When CaO₆RaSbSc (space group F4̄3m) is calculated with HSE06, the computed energy gap is 5.39 eV.